Simulation summary

Crystal, Symmetry, Method, Remark, Result, experimental value
strontium nickelate, "Pm-3m, #221", DFT (r2SCAN), -, "max. atomic moment 0.82 μB; μ_0M_s 0.25 T; magnitude of the spin polarisation of the Fermi-level density of states 76 %; lowest energy among non-FM spin configurations, referenced to FM 38 meV per magnetic atom", -
Ti2CrB2, "P4/mbm, #127", DFT (r2SCAN), -, "max. atomic moment 1.46 μB; μ_0M_s 0.00 T; magnitude of the spin polarisation of the Fermi-level density of states 0.00 %; lowest energy among non-FM spin configurations, referenced to FM -63 meV per magnetic atom", -
LiMn6O12, "P1, #1", DFT (r2SCAN), -, "max. atomic moment 3.15 μB; μ_0M_s 0.00 T; lowest energy among non-FM spin configurations, referenced to FM -22 meV per magnetic atom", -
Na3Pd2O4, "Cmcm, #63", DFT (r2SCAN), -, "max. atomic moment 0.25 μB; μ_0M_s 0.00 T; lowest energy among non-FM spin configurations, referenced to FM -2 meV per magnetic atom", -
YReO4, "Cmcm, #63", DFT (r2SCAN), the magnetic order is undecided, "max. atomic moment 0.26 μB; μ_0M_s 0.00 T; magnitude of the spin polarisation of the Fermi-level density of states 0.00 %; lowest energy among non-FM spin configurations, referenced to FM -1 meV per magnetic atom", -
MnPd6Sb, "P4/mmm, #123", DFT (r2SCAN), the magnetic order is undecided, "max. atomic moment 4.27 μB; μ_0M_s 0.00 T; magnitude of the spin polarisation of the Fermi-level density of states 0.00 %; lowest energy among non-FM spin configurations, referenced to FM -7 meV per magnetic atom", -
Y4Zn3Ga, "Pmm2, #25", DFT (r2SCAN), the magnetic order is undecided, "max. atomic moment 0.17 μB; μ_0M_s 0.11 T; magnitude of the spin polarisation of the Fermi-level density of states 25 %; lowest energy among non-FM spin configurations, referenced to FM 4 meV per magnetic atom", -
Li4V2F9, P-3c1, DFT (r2SCAN), the magnetic order is undecided, "max. atomic moment 1.85 μB; μ_0M_s 0.39 T; lowest energy among non-FM spin configurations, referenced to FM 0.0 meV per magnetic atom", -
NiTa8C4S8, "P-3m1, #164", DFT (r2SCAN), -, "max. atomic moment 1.31 μB; μ_0M_s 0.00 T; magnitude of the spin polarisation of the Fermi-level density of states 0.00 %; lowest energy among non-FM spin configurations, referenced to FM -10 meV per magnetic atom", -
La3PtSi2, "Pnma, #62", DFT (r2SCAN), the magnetic order is undecided, max. atomic moment 0.10 μB; μ_0M_s 0.06 T; magnitude of the spin polarisation of the Fermi-level density of states 47 %, -
stillwellite (CeSiBO5), "P3_1, #144", r2SCAN+rVV10, the magnetic order is undecided, "max. atomic moment 0.95 μB; μ_0M_s 0.13 T; lowest energy among non-FM spin configurations, referenced to FM 0.0 meV per magnetic atom", -
Fe4Ni, Fmmm, DFT (r2SCAN), -, "max. atomic moment 2.85 μB; μ_0M_s 2.32 T; magnitude of the spin polarisation of the Fermi-level density of states 66 %; lowest energy among non-FM spin configurations, referenced to FM 36 meV per magnetic atom", Fe0.8Ni0.2 (alloy): saturation moment per atom = 2.22 μB